Calculated properties

Crystal  System  Functional  Remark  Dopant segregation energy E_seg referenced to the film's middle layers (negative when segregation is favoured) [eV per Y]
a free-standing (-111) film of 6 cation layers cut from monoclinic (P21/c) ZrO2  bare, doped with 1 Y for Zr and 1 interstitial H per 44 Å² cell, dopants in the second cation layer  PBEsol on r²SCAN+rVV10 geometries  the same calculation in r2SCAN+rVV10 missed its lab check  0.017